Calculations on the reaction Mo(CO)6 → MoC6O6(NH2)* (in which the surface's Si-N bond parts, with what it took from the surface in brackets) at a full inhibitor layer of trichloro(propyl)silane (bound by Si(nPr)Cl3 + H* → SiC3H7Cl2* + HCl; 2.6 per nm²) on amorphous Si$_{3}$N$_{4}$ with 4.3 NH$_{2}$ and 4.3 NH per 100 Å² of surface (A = 1.16 nm² per cell) with HSE06-D3(BJ)//r2SCAN+rVV10 (remark: not checked against measurements; its edge-sharing tetrahedra may be unusually reactive; one patch of a glass that a learned potential made; the slab has a lower form) yield an energy change of reaction from isolated reactants to adsorbed products of 1.25 eV.
With r2SCAN+rVV10//rev-vdW-DF2, we obtain for atomic Cl adsorbate/HfN(100) (mixed Hf/N termination) (remark: the same calculation in rev-vdW-DF2 missed its lab check on binding energies; the program warned about an electronic state) an adsorption free energy in the harmonic approximation at 200 °C and 10 Pa of -4.11 eV, an adsorption free energy in the harmonic approximation at 300 °C and 10 Pa of -3.91 eV and an adsorption free energy in the harmonic approximation at 400 °C and 10 Pa of -3.71 eV.
Calculations on NH3 adsorbed on Ir(111) precovered with 13.6 F per nm² (1.03 nm² cell) with rev-vdW-DF2 (remark: this method missed its lab check on clean surfaces) yield a surface binding energy of the adsorbate, E$_{b}$ (negative if bound) of -3.06 eV and an adsorption energy difference from the bare surface (positive if weaker) of -1.76 eV.
Calculations on an O atom (bonded to 2 Ga and 1 Zn; 3.29 Å from the defect) at interstitial H (charge -1; as a hydroxyl; nearest metals Ga at 2.4 Å, Ga at 2.5 Å, Zn at 2.5 Å, Ga at 2.8 Å and In at 2.8 Å) in amorphous InGaZnO4 (cooled at 3 K/ps) with HSE06 on r2SCAN geometries (remark: such values missed their lab check; a learned potential made the glass; the structure isn't a minimum in HSE06; metals trap two of the electrons, and in HSE06 such forms are almost never as stable as charge +1; includes a lasting rearrangement of the glass) yield a ¹⁷O C_Q of 6.12 MHz.
Calculations on a strontium dopant on a hafnium site in m-hafnia (N↑ − N↓ equivalent to 2 μB at q = +2 and 1 μB at q = +1, higher-lying local minimum at q = +2) with HSE06 + one-dimensional multiphonon theory (remark: the host also self-traps holes; from an extrapolated curve; such values missed their lab check badly, and real capture can be far faster) yield a direct non-radiative multiphonon capture cross-section for holes at room temperature, defect initially in charge state +1 of 1.4e-19 cm², a direct non-radiative multiphonon capture cross-section for holes at 150 K, defect initially in charge state +1 of 3.2e-22 cm², a direct non-radiative multiphonon capture cross-section for holes at 450 K, defect initially in charge state +1 of 2.1e-18 cm², a hole capture coefficient C$_{p}$ at room temperature by direct multiphonon capture, initial charge state +1 of 9.3e-13 cm³/s and an activation energy of the hole capture cross section near 300 K for charge state +1 of 0.20 eV.
Calculations on the gas-phase dissociation InMe(NCO)⁺ → In(NCO) + CH3⁺ with ωB97M-V//ωB97X-D3(BJ) (remark: not checked against measurements) yield a ΔE$_{diss}$(0 K) of 3.47 eV.
With r2SCAN+rVV10, we obtain for the reconstructed clean β-Ga$_{2}$O$_{3}$(010) surface after replacement of 5.1 O atoms per nm² with 2 F each (surface area of 1.37 nm² per cell) (remark: a rebuilt layer, which a real surface needn't reach) an E$_{vac}$(modified) − E$_{vac}$(unmodified), each relative to the potential deep in the slab of 0.11 eV.
Calculations on the reaction O-H* + MoO2Br2 → O-MoOBr2(OH)* on non-crystalline SiO$_{2}$ with 4.1 surface OH groups per square nanometer (A = 1.45 nm² per cell) with r2SCAN+rVV10 (remark: this method missed its lab check on barriers; one patch of a glass that a learned potential made; the slab has a lower form) yield an activation energy from the adsorbed state of 0.59 eV and a transition-state energy relative to the separated reactants of -0.30 eV.
With PBEsol ΔSCF on HSE06 geometries, we obtain for an O atom (bonded to 3 Hf at 2.00 to 2.65 Å; 3.8 Å from the defect's centre; 4.2 Å into the amorphous HfO2 from the interface) at a regular Hf atom (as a self-trapping site) (charge -2; 2.0 Å into the amorphous HfO2 from the interface) in a stack of amorphous HfO2 on amorphous SiO2 (remark: atoms' shifts narrowly missed their lab check; one small model of the interface; includes a wider rearrangement of the stack) a core-level shift (CLS) of O 1s from its mean binding energy inside the pristine (defect-free) amorphous HfO$_{2}$ of -1.12 eV, an O 1s ΔBE (initial-state part, ref. mean BE inside a-HfO$_{2}$ without the defect) of -0.92 eV and a final-state contribution to the O 1s core-level shift relative to the mean line inside defect-free amorphous HfO$_{2}$ of -0.20 eV.
With rev-vdW-DF2//r2SCAN+rVV10, we obtain for ZrCl4 adsorbed on bare W(110) (1.13 nm² cell) (remark: this method missed its lab check on desorption; the adsorbed molecule has a nearly broken bond) an adsorption energy of the intact molecule, negative when bound of -3.03 eV.
Calculations on the reaction Mo(PhMe)2* → Mo(PhMe)* + PhMe* on Mo(110) with optB88-vdW//rev-vdW-DF2 (remark: the same calculation in rev-vdW-DF2 missed its lab check; the path may rise further; only an estimate, as no saddle converged) yield an E$_{a}$ from the adsorbed reactant of 1.14 eV and a saddle-point energy with respect to the gaseous reactant of -0.80 eV.
With r2SCAN+rVV10, we obtain for non-polar orthorhombic (Pbcn) HfO2 with In on 6.25% of the cation sites and Nb on 6.25% of the cation sites (stress-free, one quasi-random Hf28In2Nb2O64 cell) an effective coordination number around In of 5.9, an average bond length of In of 2.149 angstrom, an effective coordination number around Hf of 5.8, an average bond length of Hf of 2.079 angstrom, an effective coordination number around Nb of 5.6 and an average bond length of Nb of 1.984 angstrom.
With HSE06 on r2SCAN geometries, we obtain for an In atom (bonded to 6 O; to 5 O without the defect; 3.38 Å from the defect) at an O vacancy holding one H (charge +1; as H on metal; the missing O was bonded to 3 In and 1 Ga; nearest metals Ga at 1.7 Å, In at 2.2 Å, In at 2.5 Å, Ga at 3.3 Å and In at 3.4 Å) in amorphous indium gallium oxide with an atomic In:Ga ratio of 3:1 (remark: such values missed their lab check, which had only other elements; a learned potential made the glass) a ¹¹⁵In NMR quadrupolar coupling parameter C_Q of -257 MHz.
Calculations on Al(EtCp)Cl adsorbed on Al/Ni-terminated NiAl(110) with optB88-vdW//rev-vdW-DF2 (remark: the same calculation in rev-vdW-DF2 missed its lab check) yield a ΔE$_{form}$ (ref. Al(s), CH$_{4}$(g), HCl(g), H$_{2}$(g)) of 3.99 eV.
With RPBE on rescaled r2SCAN geometries, we obtain for a free-standing 0.5 nm thick (010) film of NiSi (space group Pnma) (3 atomic layers, 300 K, current along [001]) (remark: not checked against measurements) a ballistic-limit G/W (chemical potential shift Δμ = -0.2 eV) of 4.10 G₀/nm, a ballistic-limit G/W (chemical potential shift Δμ = -0.1 eV) of 4.17 G₀/nm, a ballistic-limit G/W (chemical potential shift Δμ = +0.1 eV) of 5.16 G₀/nm and a ballistic-limit G/W (chemical potential shift Δμ = +0.2 eV) of 5.66 G₀/nm.
Calculations on an ordered monolayer of the phosphonic acid C18H39O3P (R-PO(OH)2 → RPO3* + H2, R = octadecyl) on bare (100)-oriented TiN surface with optB88-vdW on rev-vdW-DF2 geometries (remark: not checked against measurements; a small difference, which magnifies errors; at one density or more, includes a rearrangement of the surface) yield an incremental reaction energy per added molecule (3.74 → 4.48 nm⁻², negative if exothermic) of -4.4 eV.